Calculated properties

[DFT-PBE] tetragonal BiPb (P4/mmm), -2% biaxial strain parallel to (110) (remark: doubtful: the k-mesh, or the interpolation on it, may be too coarse): lattice constant a = 3.564 Å, lattice constant c = 5.069 Å, mean distance to the nearest neighbour = 3.525 Å, shortest distance from Pb to its first shell of neighbours = 3.525 Å, longest distance from Pb to its first shell of neighbours = 3.623 Å, strain normal to the (110) plane = 3.577 %
[PET-OMat-S (machine-learned potential)] hexagonal PtPdSi (P-62m): lowest optical phonon at the zone centre (negative if imaginary) = 42.39 cm⁻¹
[DFT-PBE] tetragonal SnTi2PbO6 (P4/mmm): volume = 12.4 Å³ per atom
[TPSS] monoclinic Ti3CN2 (C2/m), Immm ordering (remark: doubtful: it includes the strain energy of another functional's geometry): energy relative to the C2/c order = 1.284 meV/atom